r2SCAN gives an O atom (bonded to 2 Ga and 1 Zn at 1.83 to 2.01 Å) in InGaZnO₄ (amorphous, low density, 4.75 g/cm³) (quenched structure 6, no defects) (remark: such values missed their lab check; a learned potential made the glass) an oxygen-17 quadrupolar coupling C_Q of 5.85 MHz and an electric field gradient asymmetry parameter of 0.56.